## Ni2Si0.875Ge0.125O4 [Fd-3m], random-alloy phase
r²SCAN+U results
formation energy: -1.99 eV per atom